DFT results

formula & symmetry & theory & result & observed \\
\hline
rhombohedral ordered Ga$_{0.8}$Al$_{0.2}$Sb & R3m & HSE06 & calculated smallest direct gap 0.865 eV & Ga0.8Al0.2Sb (alloy, F-43m): band gap 0.94 eV (300 K, cast ingot, p-type 8.6e17 to 2.8e18 cm-3, optical) \\
tetragonal Sr$_{2}$CdO$_{3}$ & I4/mmm & r2SCAN & mean atomic volume 15.8 A^3/atom & - \\
tetragonal CaIrGe$_{3}$ & I4mm & SG4 & DOS near E$_{F}$ (about ±0.2 eV) 0.340 states/eV per atom & - \\
orthorhombic Ga$_{5}$AlN$_{6}$ & Cmmm & r2SCAN & maximum distance from Al to its first-shell neighbors 2.095 Å & - \\